## single Pd atom adsorbed at the B step edge (triangular microfacet) of Zn(0001)
DFT-PBEsol results
remark: the same calculation in r2SCAN+rVV10 missed its lab check on barriers; the adatom is metastable, as it's lower once it enters or rearranges the surface
upper-terrace surface diffusion activation energy, hop mechanism: 0.216 eV
activation energy for adatom hopping along the foot of the step: 0.176 eV
energy barrier for an adatom at the upper step edge to hop down to the lower terrace: 0.472 eV
additional step-edge barrier for hopping down, taken as descent saddle energy minus terrace saddle energy: 0.547 eV
step-descent barrier by exchange, from the upper step edge: 0.005 eV
Schwoebel barrier for exchange at the step edge (descent saddle less terrace saddle): 0.080 eV